Q: What does DFT-r2SCAN give for CaLuO(BO$_{3}$) [Pnma] (T = 300 K)?
A: The lattice thermal conductivity (a) is 1.7 W/(m K), the lattice thermal conductivity (b) is 4.3 W/(m K) and the lattice thermal conductivity (c) is 2.7 W/(m K).